DFT results

Q: What does RPBE-D3//r2SCAN+rVV10 give for AlMe3 adsorbed on hydroxylated monoclinic HfO2(-111), with 2.3 terminal OH, 2.3 bridging OH and 2.3 H2O per nm² (coverage 0.76 per nm², intact) (remark: not checked against measurements; a bond of the surface opens)?
A: The E(adsorbate/surface) − E(surface) − ½E(Al2Me6) is -0.87 eV.

Task: estimate the RPBE result for the point defect Cr_Cu in CuAl₂ intermetallic (I4/mcm) (remark: it's magnetic in only some functionals).
Answer: μ_Cr of the defect atom (local, > 0 if aligned with the cell moment) 2.20 μB

Task: estimate the optB88-vdW//rev-vdW-DF2 result for the elementary step SiHBr₃* + * → SiBr₃* + H* on W(110) (remark: not checked against measurements).
Answer: Δ_rE for separately adsorbed species -2.08 eV

Task: estimate the ωB97X-D3(BJ) result for the pre-reactive complex in the gas-phase reaction of MoCl₅ with (CH₃)₂NNH₂ forming Mo(CH₃N(CH₃)NH)Cl₄ and HCl (doublet).
Answer: entropy change from the isolated reactants at 298 K and 1 bar -199.5 J/(mol K), sum of Hirshfeld atomic charges Σq over the fragment from reactant 1 -0.52 e and summed atomic spin populations Σρ_spin of the reactant 1 fragment 0.99

Task: estimate the ωB97M-V/C-PCM//B3LYP-D4 result for Si(NH₂)₃(NHSiH₃) + H₃PO₄ → SiH₃(NH₂) + Si(NH₂)₃(OP(O)(OH)₂) in aqueous solution (undissociated molecules at 1 mol/L in pure water, no explicit solvent) (remark: checked against only a few measurements).
Answer: Gibbs free energy change for the reaction at 25 °C -64.8 kJ/mol

Q: What does CCSD(T)//ωB97X-D3(BJ) give for the reaction BH₂(NH₂)(g) → BH(NH₂)(g) + H(g) (remark: not checked against measurements)?
A: The ΔE_diss(0 K) is 4.51 eV.

Task: estimate the r2SCAN+rVV10 result for N on S's site in free-standing monolayer WS2 (2H) under 4% biaxial tension (remark: such values missed their lab check).
Answer: ε(+1/0) − E_v -0.16 eV, E_c − ε(+1/0) 1.18 eV, (+1/0) transition level referenced to vacuum -5.85 eV, ε(0/-1) − E_v 0.68 eV, E_c − ε(0/-1) 0.34 eV and (0/-1) transition level referenced to vacuum -5.01 eV

Task: estimate the LAK on r2SCAN geometries result for a Ga atom (bonded to 5 O; to 4 O without the defect; 2.80 Å from the defect) at interstitial H (charge +1; as a hydroxyl; nearest metals Ga at 2.4 Å, Ga at 2.5 Å, Ga at 2.5 Å, Ga at 2.7 Å and Ga at 2.8 Å) in amorphous Ga2O3 (remark: such values missed their lab check; a learned potential made the glass; the sign means little, as η is near 1).
Answer: quadrupole interaction constant C_Q of the ⁷¹Ga nucleus 13.1 MHz

Task: estimate the ωB97M-V//ωB97X-D3(BJ) result for gaseous Mn(allyl)⁺ (cation of: (allyl)manganese).
Answer: 2S+1 (ground state) 6

Task: estimate the PBEsol + transition-state theory with r2SCAN vibrations result for VSi₂ (vanadium silicide) (P6₂22) (stoichiometric crystal) (remark: the same calculation in r2SCAN missed its lab check on diffusion in compounds; leaves out a mechanism that could be faster; a lower path may exist).
Answer: diffusion activation energy Q of Si in the c direction at 300 °C (net atomic transport, not tracer) 2.96 eV, log₁₀(D_c / cm² s⁻¹) for net Si transport at 100 °C (non-tracer) -41.0, log₁₀(D_c / cm² s⁻¹) for net Si transport at 300 °C (non-tracer) -27.1 and log₁₀(D_c / cm² s⁻¹) for net Si transport at 400 °C (non-tracer) -23.2

Task: estimate the harmonic transition-state theory on RPBE//rev-vdW-DF2 result for the reaction Ru(EtCp)(dmpd)* → Ru(EtCp)* + dmpd* on Ru(10-11) (dmpd: 2,4-dimethylpentadienyl) (remark: the path may rise further; only an estimate, as no saddle converged).
Answer: common logarithm of the rate constant of the back reaction in s⁻¹ per site, at 300 °C and unit coverages -18.6 and base-10 logarithm of the reactive sticking coefficient at 300 °C -15.5

Q: What does r2SCAN+rVV10 give for the 180° domain wall on (10-10) in wurtzite ZnS (the zigzag inversion boundary IDB*, at -4% biaxial strain across the polar axis) (remark: this method missed its lab check)?
A: The domain-wall expansion (wall-normal) is 7 pm.

Q: What does r2SCAN+rVV10 give for Sn(NEtMe)4 adsorbed on α-cristobalite SiO2(101) with 4.9 single silanols per nm² (coverage 0.61 per nm², intact) (remark: this method missed its lab check)?
A: The adsorbate binding energy E_b (more negative = stronger binding) is -1.51 eV.

Task: estimate the ωB97M-V//ωB97X-D3(BJ) result for gaseous Hf(SH) (name: (sulfanyl)hafnium) (remark: spin-contaminated; the neutral has a lower form).
Answer: E(cation, optimized) − E(cation, neutral geometry) -0.10 eV

Q: What does r2SCAN + spin-orbit coupling give for LaMg₄Cu intermetallic (P6̄2m) (r2SCAN structure)?
A: The v_F (Fermi-surface average) is 4.17 ×10⁵ m/s.

Task: estimate the PBEsol result for Bi at the Cu(111)/TaN(0001) coincidence interface with N-terminated WC-type TaN (one solute atom per 0.66 nm², matched at 4:3 surface cells, rotated by 30°, TaN strained by -0.6% and -0.6%) (remark: not checked against measurements; an idealized interface, with no sites tried inside the TaN).
Answer: E_seg,min (from a bulk Cu substitutional site, negative if bound) 0.11 eV

Task: estimate the PBEsol on HSE06 geometries result for the O_N-V_N associate in wurtzite AlN (P6₃mc) (charge -1, spin 1/2, about Cs symmetry).
Answer: N↑ − N↓ summed over all Al atoms 0.71 electrons, N↑ − N↓ summed over all N atoms 0.28 electrons and N↑ − N↓ summed over all O atoms 0.01 electrons

Task: estimate the r2SCAN result for an O atom (bonded to 1 Ga and 3 Zn; to 1 Ga and 2 Zn without the defect; 3.43 Å from the defect) at an O vacancy (charge +2; the missing O was bonded to 1 In, 1 Ga and 1 Zn; nearest metals Zn at 2.4 Å, In at 2.5 Å, Ga at 2.8 Å, Zn at 3.1 Å and Zn at 3.3 Å) in amorphous In-Ga-Zn oxide (In:Ga:Zn = 1:3:2) (remark: not checked against measurements; a learned potential made the glass; without the cell's charged background, about 0.2 eV higher per unit of positive charge; with the core hole its sign may differ).
Answer: initial-state O 1s core-level binding energy shift relative to the O average in the defect-free film 0.15 eV and initial-state contribution to the O 1s binding energy shift, referenced to the same atom with no defect present 0.34 eV

Task: estimate the RPBE on r2SCAN geometries result for one impact of a neutral 25 eV H atom on single-layer MoS₂ nanosheet (incident along the normal, aimed at a point 0.1 Å from the highest Mo atom, on a line that passes 1.77 Å from S at the top and 1.80 Å from S at the top, slab at 0 K, at the moment of the greatest force on the projectile) (remark: not checked against measurements; one trajectory, not a mean).
Answer: potential energy with respect to the substrate at rest and the projectile at infinite separation 24.77 eV

Task: estimate the B3LYP-D4/C-PCM result for the third transition state in the aqueous cleavage of the Si-Si bond of SiH2(OH)-SiH2OH (a cluster model of silicon) by F⁻ (3 further explicit waters, etchant at 1 mol/L, associative path; at this point: H transfer).
Answer: Si(central)–Si(leaving) bond length 4.107 Å and imaginary frequency magnitude 679 cm^-1

Q: What does TASK on r2SCAN geometries give for tungsten-doped SnO₂ (space group P42/mnm) with 6.25% of the tin substituted (1.7×10²¹ dopant atoms/cm³) (periodic array of neutral dopants, at the undoped r2SCAN lattice, no spin-orbit coupling) (remark: the same calculation in HSE06 missed its lab check; dopant states pin the Fermi level, so the carrier count is an estimate)?
A: The conductivity effective mass along c (pristine host, rigid-band model, same electron density) is 0.299 m0 and the m*_opt ⊥ c (undoped host, rigid bands, same n) is 0.363 m0.

Q: What does binary-encounter-Bethe (BEB) theory on Hartree-Fock orbitals with an ωB97M-V threshold give for gaseous Nb(OH)3 (name: trihydroxoniobium) (remark: not checked against measurements; Hartree-Fock's electronic state may differ from DFT's; a ground state's spin is unsure)?
A: The Maxwellian EII rate coefficient at kT_e = 2 eV is 1.3e-15 m³/s, the Maxwellian EII rate coefficient at kT_e = 3 eV is 5.4e-15 m³/s, the Maxwellian EII rate coefficient at kT_e = 5 eV is 2.1e-14 m³/s and the Maxwellian EII rate coefficient at kT_e = 10 eV is 8.3e-14 m³/s.

Q: What does ωB97M-V//ωB97X-D3(BJ) give for the gas-phase dissociation Pt(O2CH)2 → Pt(O2CH) + O2CH (remark: not checked against measurements)?
A: The ΔE_diss(0 K) is 4.64 eV.

Q: What does harmonic transition-state theory on RPBE//rev-vdW-DF2 give for the dissociation of adsorbed Mo(NH₂)F₃ into adsorbed Mo(NH₂)F₂ and F on Mo/N-terminated β-Mo₂N(001) (remark: an earlier saddle may be higher)?
A: The log10 k_fwd (s⁻¹) at 200 °C is 5.1, the log10 k_fwd (s⁻¹) at 300 °C is 6.6, the log10 k_fwd (s⁻¹) at 400 °C is 7.6 and the common logarithm of the rate constant of the back reaction in s⁻¹ per site, at 300 °C and unit coverages is 7.6.

Task: estimate the r2SCAN result for an In atom (neighbours O at 2.14, 2.14, 2.15, 2.16 and 2.18 Å; nearest metal Zn at 2.93 Å; 4.56 Å from the defect) at an O vacancy (charge +1; the missing O was bonded to 2 In and 1 Zn; nearest metals In at 2.0 Å, In at 2.1 Å, Zn at 2.3 Å, Zn at 2.9 Å and Ga at 3.6 Å) in a-InGaZnO (In:Ga:Zn = 2:1:2) (remark: not checked against measurements; a learned potential made the glass; it may ionize in a larger cell; this method's Ga and In couplings were 30 to 70% too small in two measured radicals; the isotropic part lacks core polarization; this form is never the stable one in HSE06).
Answer: A_iso(¹¹⁵In) 116 MHz, ¹¹⁵In hyperfine coupling tensor principal component (smallest in magnitude) 115 MHz, principal value of A(¹¹⁵In) with the second-largest magnitude 116 MHz and principal hyperfine parameter A_ii of ¹¹⁵In (largest in magnitude) 117 MHz

Q: What does PBEsol ΔSCF on r2SCAN+rVV10 geometries give for a surface Rh atom (bonded to H and 9 Rh, and to S of the adsorbate; 0.1 Å above the adsorbate-free surface's top heavy atom) beside reacted BuSH (split into C4H9S (on Rh) and H (on Rh)) on clean (111) surface of rhodium (coverage 1.01 per nm²) (remark: its lab check passed, but had no case like this; other products may be lower)?
A: The Rh 3d5/2 BE (vs. E_F, one-point calibration to experiment) is 307.09 eV and the ΔBE(Rh 3d5/2) vs. the substrate peak is -0.13 eV.

Task: estimate the PBEsol ΔSCF on r2SCAN+rVV10 geometries result for a C atom (bonded to 3 H and S) of intact adsorbed MeSH on Mo(110) with half a monolayer of O adsorbed at three-fold hollows in a (2×1) pattern (coverage 0.89 per nm²) (remark: its lab check passed, but had no case like this; at best metastable, as a reacted form is lower).
Answer: C 1s BE (vs. E_F, one-point calibration to experiment) 285.15 eV

Task: estimate the B2GP-PLYP-D3(BJ)//ωB97X-D3(BJ) result for the gas-phase EI fragmentation pathway TaClBr₄ + e⁻ → TaClBr₃ + Br⁺ + 2e⁻ (remark: not checked against measurements).
Answer: 0 K thermochemical threshold energy 14.73 eV

Task: estimate the r2SCAN+rVV10 result for the reaction RuO4 → RuO3* + O* at a full inhibitor layer of ethanethiol (bound by EtSH → C2H5S* + ½ H2; 6.1 per nm²), less one molecule per cell, on bare copper(111) (1.48 nm² cell) (remark: not checked against measurements; from a constrained structure, not a true saddle).
Answer: transition-state energy relative to the separated reactants -2.47 eV, barrier height measured from the adsorbed state 0.55 eV and inhibitor-induced shift in transition-state energy (inhibited minus uninhibited surface, each at its best site) 0.34 eV

Q: What does DD-PBE0 give for amorphous gallium zinc oxide (1:5 Ga:Zn) with one O replaced by N (at an O site originally bonded to Ga at 1.81 Å, Zn at 1.86 Å, Zn at 1.92 Å) (remark: a learned potential made the glass; not checked against measurements, and a related check on crystals missed; one site in one model)?
A: The energy of the oxygen vacancy filling reaction with half a molecule of N₂ (defect charge 0 unfilled and -1 filled, Fermi level at the conduction band minimum, negative if favoured) is 0.11 eV and the energy of the oxygen vacancy filling reaction with half a molecule of N₂ (defect charge +2 unfilled and -1 filled, Fermi level at the conduction band minimum, negative if favoured) is -0.82 eV.

Q: What does ωB97M-V//ωB97X-D3(BJ) give for the gas-phase dissociative electron attachment e⁻ + Cu(acac)(PF3) → Cu(PF3)⁻ + acac (acac: acetylacetonato) (remark: not checked against measurements)?
A: The 0 K thermochemical threshold energy is 3.19 eV.

Task: estimate the transition-state theory on HSE06-D3(BJ)//r2SCAN+rVV10 result for W(CO)6 adsorbed on a full inhibitor layer of aniline (bound by aniline + OH* → C6H6N* + H2O; 4.5 per nm²) on amorphous Al₂O₃ with 7.2 OH/nm² (1.11 nm² cell) (remark: not checked against measurements; one patch of a glass that a learned potential made; the slab has a lower form; with estimated vibrations).
Answer: common logarithm of k_des in s⁻¹ for the molecularly adsorbed species leaving intact at 150 °C 12.7